{"formula": "Cl4HfI2Tl2", "sg": "C2/m", "xc": "r2SCAN meta-GGA", "V/N [Å^3/atom]": 33.0}
{"formula": "intermetallic ZrNi3Zn2", "sg": "P-3m1", "case": "In substituting for Zn (In_{Zn}) (next to 8 Ni), dopant: In, 25%", "xc": "OFR2", "density of states N(E) averaged over approximately EF ± 0.4 eV [states/eV per atom]": 0.624}